amorphous InGaZnO4 of low density (5.24 g/cm³), O atom (bonded to 1 In, 1 Ga and 2 Zn; 3.83 Å from the defect) at interstitial H (charge -1; as a hydroxyl; nearest metals In at 2.6 Å, Zn at 2.6 Å, Ga at 3.0 Å, Ga at 3.0 Å and Ga at 3.1 Å) by LAK on r2SCAN geometries (remark: such values missed their lab check; a learned potential made the glass; metals trap two of the electrons, and in HSE06 such forms are almost never as stable as charge +1) → ¹⁷O quadrupole coupling constant (C_Q) 1.50 MHz
a-InGaZnO (In:Ga:Zn = 4:1:1), O atom (bonded to 1 In, 1 Ga and 2 Zn; 3.35 Å from the defect) at an O vacancy (charge 0; the missing O was bonded to 3 In and 1 Zn; nearest metals In at 1.7 Å, In at 2.1 Å, Zn at 2.3 Å, In at 2.4 Å and Zn at 3.3 Å) by r2SCAN meta-GGA (remark: such values missed their lab check; a learned potential made the glass; it may ionize in a larger cell) → ¹⁷O quadrupole coupling constant (C_Q) 2.24 MHz, quadrupolar asymmetry parameter η_Q 0.81
amorphous Ga2O3, O atom (bonded to 3 Ga; 3.19 Å from the defect) at an O vacancy holding one H (charge -1; as H on metal; the missing O was bonded to 3 Ga; nearest metals Ga at 1.6 Å, Ga at 1.9 Å, Ga at 2.4 Å, Ga at 3.2 Å and Ga at 3.5 Å) by HSE06 on r2SCAN geometries (remark: such values missed their lab check; a learned potential made the glass; metals trap two of the electrons, and in HSE06 such forms are almost never as stable as charge +1) → ¹⁷O quadrupole coupling constant (C_Q) 5.45 MHz
indium zinc oxide (amorphous, 1 In per 1 Zn), O atom (bonded to 1 In and 3 Zn at 1.95 to 2.13 Å), non-defective cell, melt-quench realization 4 by HSE06 on r2SCAN geometries (remark: such values missed their lab check; a learned potential made the glass; the sign means little, as η is near 1) → ¹⁷O quadrupole coupling constant (C_Q) -2.93 MHz
glassy In2O3, O atom (bonded to 3 In; 2.35 Å from the defect) at an O vacancy holding two H (charge +2; as one H on metal and a hydroxyl; the missing O was bonded to 4 In; nearest metals In at 2.0 Å, In at 2.1 Å, In at 2.7 Å, In at 2.8 Å and In at 3.8 Å) by r2SCAN meta-GGA (remark: such values missed their lab check; a learned potential made the glass) → ¹⁷O quadrupole coupling constant (C_Q) 3.44 MHz, quadrupolar asymmetry parameter η_Q 0.49
a-InGaZnO (In:Ga:Zn = 1:3:2), O atom (bonded to 2 Ga and 2 Zn; to 1 Ga and 3 Zn without the defect; 1.65 Å from the defect) at an O vacancy holding one H (charge -1; as H on metal; the missing O was bonded to 1 Ga and 3 Zn; nearest metals Ga at 1.6 Å, Zn at 1.6 Å, Ga at 2.0 Å, Ga at 3.2 Å and Ga at 3.3 Å) by HSE06 on r2SCAN geometries (remark: such values missed their lab check; a learned potential made the glass; it may ionize in a larger cell; metals trap two of the electrons, and in HSE06 such forms are almost never as stable as charge +1; the sign means little, as η is near 1) → ¹⁷O quadrupole coupling constant (C_Q) 2.83 MHz